Calculated properties

Task: estimate the CCSD(T) with measured sublimation enthalpies result for the reaction Ru(C6H6)(tmm)(g) + 17/6 chd(g) → Ru(s) + 23/6 C6H6(g) + 2 C2H4(g) + 11/6 H2(g) (chd: 1,3-cyclohexadiene, tmm: trimethylenemethane).
Answer: reaction enthalpy at 298 K -1.61 eV

Task: estimate the CCSD(T) with measured sublimation enthalpies result for the reaction Rh(C2H4)2(acac)(g) + 3 H2O(g) → Rh(s) + 2 C2H4(g) + 5 CO(g) + 13/2 H2(g) (acac: acetylacetonate).
Answer: reaction enthalpy at 298 K 5.42 eV

Q: What does ωB97M-V with measured sublimation enthalpies give for the reaction 2 MoOCl3(g) + 2 SiH4(g) → Mo(s) + MoO2Cl2(g) + 2 SiCl2(g) + 4 H2(g) (remark: this method missed its lab check)?
A: The reaction enthalpy at 298 K is -0.92 eV.

Q: What does ωB97M-V with measured sublimation enthalpies give for the reaction Ir(C2H4)2(acac)(g) + AlH3(N(CH3)3)(g) → Ir(s) + AlH2(acac)(g) + N(CH3)3(g) + 2 C2H4(g) + 1/2 H2(g) (acac: acetylacetonate) (remark: this method missed its lab check)?
A: The reaction enthalpy at 298 K is -1.69 eV.

Q: What does ωB97M-V with measured sublimation enthalpies and rev-vdW-DF2's formation energy of the solid give for the reaction MoO2Br2(g) + 5/2 Si2H6(g) → MoSi2(s) + SiBr2(g) + 2 SiO(g) + 15/2 H2(g) (remark: this method missed its lab check)?
A: The reaction enthalpy at 298 K is -0.85 eV.

Task: estimate the ωB97M-V with measured sublimation enthalpies and rev-vdW-DF2's formation energy of the solid result for the reaction Ni(acac)2(g) + 4 SiH3Cl(g) → NiSi2(s) + 2 SiCl2(g) + 3 C2H2(g) + 4 CO(g) + 10 H2(g) (acac: acetylacetonate) (remark: this method missed its lab check).
Answer: reaction enthalpy at 298 K 11.91 eV

Task: estimate the ωB97M(2) with measured sublimation enthalpies and rev-vdW-DF2's formation energy of the solid result for the reaction Ti(CH3)Cl3(g) + 7/6 Si3H8(g) → TiSi2(s) + 3/2 SiCl2(g) + 25/6 H2(g) + CH4(g) (remark: the same calculation in ωB97M-V missed its lab check).
Answer: reaction enthalpy at 298 K -0.12 eV